Compound; Space group; System; Method; Strain energy per atom [meV/atom]; Average in-plane stress (tensile positive) [GPa]
orthorhombic InGaAsSb; Pmm2, orthorhombic; under biaxial strain of +0.8% in the (100) plane; PBE; 1.277; 0.774